Calculated properties

formula; space group; system; method; result
BiIn7; I4/mmm, tetragonal; -; DFT (r2SCAN); "shortest In–Bi bond length 3.21 Å; smallest indium–indium separation d_min 3.21 Å"
Pd3Pt3Ge2; Pmmm; -; DFT (r2SCAN); "occupation n_4p per Ge atom 2.5; occupied Ge 4p band centre relative to E_F -5.19 eV"
S3SnTl; P-1, triclinic; -; r²SCAN+rVV10; conduction-band effective mass 0.61 m0
titanium diarsenide (TiAs2); Pnnm, orthorhombic; -; DFT (r2SCAN); atomic volume 17.2 A^3/atom
NaO6PdRa3; R-3c, rhombohedral; -; DFT (r2SCAN); N(E_F) with SOC 0.55 per eV per atom
AlY3Zn; Cmcm, orthorhombic; -; DFT (r2SCAN); incompressibility 58 GPa
Cu2PtZn4; I4/mmm, tetragonal; -; DFT (r2SCAN); "CIELAB lightness 85; a* -2; CIELAB b* (+ yellow, − blue) 14; C*_ab 14"
Hf4N3; R3m, rhombohedral; -; DFT (r2SCAN); magnetization M 0.10 μB per atom
Au4TiZn5; P4/mmm, tetragonal; -; DFT (r2SCAN); "CIELAB lightness 84; a* 0.00; CIELAB b* (+ yellow, − blue) 0.00; C*_ab 0.00"
rubidium iron diphosphate (RbFeP2O7); P21/c, monoclinic; -; r²SCAN+U shifted to the HSE06 gap; "589 nm refractive index along an indicatrix axis inclined at 17° to a 1.68; n (E ∥ b, λ = 589 nm) 1.72; n(589 nm) at 33° from c 1.72"
Co2LiO6Te; P1, triclinic; -; r²SCAN+U; magnetization M 0.10 μB per atom
Ba2F8Np; C2/m, monoclinic; -; r²SCAN shifted to the HSE06 gap; "long-wavelength refractive index 1.58; high-frequency dielectric constant 2.49; refractive index n (λ = 589 nm) 1.59; Δn(λ → ∞) 0.013; birefringence (λ = 589 nm) 0.013; Abbe's number 82"
CaMg4Rh; Pmma; -; DFT (r2SCAN); "real relative permittivity (n² − k²) at 633 nm -8.8; imaginary part of the dielectric function at 633 nm 8.7"
Ba2Bi2Sn3; C2/m, monoclinic; 119Sn Mössbauer spectrum; r²SCAN+rVV10; ⟨δ⟩ relative to CaSnO3 or SnO2 2.55 mm/s
La2Pt3Cu; Fmmm; -; DFT (r2SCAN); "interband part of Im ε(ω) at a photon energy of 3 eV 18; interband part of Im ε(ω) at a photon energy of 5 eV 8.4"
Sc3Mg2Cu; P4/mmm; -; DFT (r2SCAN); "shear modulus 30.7 GPa; Young's modulus (Y) 78.5 GPa; Poisson ratio (ν) 0.28; theoretical density 3.20 g/cm^3; bulk modulus of elasticity 57.7 GPa; A_U 2.9"
CMnSi2WY2; Cm, monoclinic; -; DFT (r2SCAN); elastic stiffness C46 3.8 GPa
Ag2S6TeV3; Amm2, orthorhombic; -; r²SCAN+SOC; "magnetic anisotropy constant K 0.11 MJ/m³; magnetic anisotropy energy (MAE) 0.047 meV per magnetic atom"
V3Mo4; R-3; -; DFT (r2SCAN); "interband part of Im ε(ω) at a photon energy of 3 eV 23; interband part of Im ε(ω) at a photon energy of 5 eV 16"
Ba2AuIn4Sn3; P-4m2; -; DFT (r2SCAN); theoretical density 7.06 g/cm^3
Ba3Cu2Ga3; C2/m, monoclinic; -; DFT (r2SCAN); "optical reflectivity R at 450 nm 45 %; optical reflectivity R at 550 nm 59 %; optical reflectivity R at 633 nm 59 %; optical reflectivity R at 650 nm 59 %"
Hf2N2S; P63/mmc, hexagonal; -; DFT (r2SCAN); "shortest Hf–N bond length 2.11 Å; shortest Hf–S bond length 2.80 Å"
N5OSc6; C2/m, monoclinic; -; DFT (r2SCAN); E_f -2.42 eV/atom
IrNi2; I4/mmm, tetragonal; -; DFT (r2SCAN); "magnitude of the Ni spin magnetic moment with spin-orbit coupling 0.84 μB; magnitude of the Ir spin magnetic moment with spin-orbit coupling 0.60 μB; total spin moment (SOC included) 2.16 μB per formula unit"